r2SCAN+rVV10 gives La<sub>4</sub>O<sub>4</sub>TeS in Cmmm a formation energy from the elements of -3.38 eV atom⁻¹.